Simulation summary

Crystal & Case & Functional & Shortest nonbonded distance from adsorbate Ta to surface H [Å] & Largest change in Ta-N bond length on adsorption [Å] \\
\hline
Ta(NtBu)(NEt2)3 adsorbed on Si(100)-(2×1), with one NH2 and one H on each dimer, and every NH2 on the same side of the row & coverage 0.42 per nm², intact & r2SCAN+rVV10 & 3.38 & 0.014 \\